Calculated properties

| Compound | Space group | Case | Method | Remark | ¹⁴N Fermi contact hyperfine constant [MHz] | Nitrogen-14 anisotropic hyperfine parameter (A∥ − a)/2 [MHz] |
|---|---|---|---|---|---|---|
| boron nitride (BN) | F$\bar{4}$3m | defect pair of a Mg atom occupying a B lattice site and a Mg atom occupying a B lattice site, charge -1, spin 1/2, about C2v symmetry, nucleus: N with 2 B at 1.46 Å and 2 Mg at 1.86 Å, with the most spin | r2SCAN on HSE06 geometries | in a test radical the isotropic part was over 25% off the all-electron value | 28.1 | 26.1 |